formula & symmetry & system & theory & remark & result \\
\hline
Mo & Im-3m & ordered alloy with W substituting for 1 of 16 Mo atoms, Mo$_{15}$W (Pm-3m), neutral cell, [100] uniaxial tension with lateral and shear stresses relaxed & r2SCAN & not checked against measurements; earlier instabilities weren't tested; too small to tell from the k-mesh's error & change in the ideal tensile strength from the pure host's -0.1 % \\
gas-phase dissociative ionization e⁻ + FeCpEt(CO)2 → FeCpEt(CO) + CO⁺ + 2 e⁻ & - & - & ωB97M-V//ωB97X-D3(BJ) & not checked against measurements; a ground state's spin is unsure & thermochemical threshold energy at 0 K 15.36 eV \\
amorphous Ga-Zn-O with Ga:Zn = 2:1 & - & metal atom (of those within 4 Å) whose 1s level changes most at an O vacancy (charge +2) & LAK ΔSCF on r²SCAN geometries & not checked against measurements; a learned potential made the glass; some sites include a lasting rearrangement of the glass & scatter (1σ) of the core-level Ga 2p binding-energy shift (over 22 sites where that is Ga) 0.32 eV; scatter (1σ) of the core-level Zn 2p binding-energy shift (over 12 sites where that is Zn) 0.41 eV \\
Y-doped polar orthorhombic HfO$_2$ (Pca2₁) with Y on 6.25% of cation sites, compensating vacancies on 1.56% of O sites, and the dopants filling adjacent cation planes normal to b in turn & - & stress-free Hf$_{30}$Y$_2$O$_{63}$ cell, monodomain, 1 = long axis, 3 = polarization direction with fluorite as the nonpolar reference & HSE06 & not checked against measurements & elastic constant C44 92 GPa; elastic constant C55 78 GPa; elastic constant C66 121 GPa \\
a single Zn adatom on Ni(100) & - & - & RPBE & - & distance to the nearest Ni atom (at its lowest site) 2.48 Å; height above the clean surface's outermost atom (at its lowest site) 1.72 Å; Bader charge (at its lowest site) 0.19 e; magnitude of its Hirshfeld spin moment (at its lowest site) 0.04 μB \\
amorphous Ga-Zn oxide (Ga:Zn = 1:1) & - & Zn atom (bonded to 4 O; 3.63 Å from the defect) at an O vacancy holding two H (charge 0; as two H on metals; the missing O was bonded to 2 Ga and 1 Zn; nearest metals Ga at 1.7 Å, Ga at 2.9 Å, Ga at 3.1 Å, Zn at 3.6 Å and Ga at 3.7 Å) & r2SCAN & such values missed their lab check; a learned potential made the glass; includes a lasting rearrangement of the glass & quadrupole coupling C_Q of ⁶⁷Zn 23.3 MHz; field-gradient asymmetry η 0.50 \\
ZnTe (F-43m) with Ga on 1.56% of the Zn sites (2.8×10²⁰ cm⁻³) & - & periodic array of neutral dopants, at the undoped r2SCAN+rVV10 lattice, no spin-orbit coupling & LAK on r²SCAN geometries & not checked against measurements & computed mean energy of the majority-spin impurity band in the gap (above the valence band edge) 1.60 eV; computed bottom of the majority-spin impurity band in the gap (above the valence band edge) 1.37 eV; computed top of the majority-spin impurity band in the gap (above the valence band edge) 1.66 eV; filling of the majority-spin impurity band in the gap 100 %; share on Ga of the majority-spin impurity band in the gap 30 %; share on Ga's neighbors of the majority-spin impurity band in the gap 50 % \\
one adsorbed Ga atom on an Al(100) substrate & - & - & transition-state theory on RPBE with r²SCAN+rVV10's prefactor & the same calculation in r2SCAN+rVV10 missed its lab check on barriers & rate per path of hopping in the easiest direction (25 °C) 2.5e+06 s⁻¹; rate per path of hopping in the easiest direction (100 °C) 4.5e+07 s⁻¹; rate per path of hopping in the easiest direction (250 °C) 1.2e+09 s⁻¹; rate per path of hopping in the easiest direction (400 °C) 7.3e+09 s⁻¹ \\